First-principles data

monoclinic PdNi₂Cs₂Se₄ (space group C2/m) by DFT-PBE → excess enthalpy over a mechanical mixture of Fmmm Cs₂Ni₃Se₄ and Fmmm Cs₂Pd₃Se₄ -2.639 meV atom⁻¹, Γ-point frequency of the computational cell's topmost phonon branch 293.2 cm^-1